DFT results

Task: estimate the r²SCAN result for Y8Si24O (Pm) (non-spin-polarized).
Answer: mean atomic volume 17 Å³/atom

Q: What does r2SCAN+rVV10 give for Hg24Cd7MnSe32 (Cm) (remark: the magnetic order is undecided)?
A: The largest site-resolved magnetic moment is 4.25 Bohr magnetons, the magnetization is 0.03 T, the absolute DOS spin polarization at EF is 73 % and the E(lowest non-FM order) − E(FM) is 0.0 meV per magnetic atom.

Task: estimate the r²SCAN result for the (100) surface plane of YMn15Ni16 (Fm-3m).
Answer: E_surf 2.0 J/m2

Task: estimate the r²SCAN result for the (0001) surface plane of Hf3Co8Ga (R-3m).
Answer: ΔE_ads of undissociated H2O at the r²SCAN level -1.15 eV

Task: estimate the r²SCAN result for a neutral Ti vacancy (V_Ti) in DyTiSi (P4/nmm) (remark: 4f moments left out).
Answer: change in total cell magnetization due to one vacancy 1.07 Bohr magnetons

Task: estimate the r²SCAN result for Eu2TiO4 (I4/mmm).
Answer: total magnetic moment per atom 2.0 μ_B/atom

Task: estimate the r²SCAN result for the (011) surface plane of Sc6MnRu5 (Immm) (remark: on (011), O next to Sc, H to Ru and Sc).
Answer: r2SCAN energy of H2O fragments coadsorbed on neighboring sites -2.72 eV

Task: estimate the r²SCAN result for a neutral N vacancy (V_N) in Y3GaN (Pm-3m).
Answer: change in total cell magnetization due to one vacancy 0.00 Bohr magnetons